MS0 run on Ti3Ni4 (R-3), at 12 GPa finished: density of states within about 0.4 eV of the Fermi energy = 0.701 states/eV per atom
r2SCAN run on Ag2CuAsS4 (Aem2) finished: density of states within about 0.4 eV of the Fermi energy = 0.521 states/eV per atom, total-energy difference E − E(ordered I-4) = 93.96 meV per atom
r2SCAN run on Ca2Ni6Cu3Ag (Imm2), +1.5% uniaxial strain along [001] finished: density of states within about 0.4 eV of the Fermi energy = 0.951 states/eV per atom, strain-induced change in total energy = 1.346 meV per atom, uniaxial stress (tension positive) = 2.045 GPa
SCAN+rVV10 run on TiW2AlC2 (P6_3/mmc), +3% biaxial strain in the (0001) plane finished: density of states within about 0.4 eV of the Fermi energy = 0.436 states/eV per atom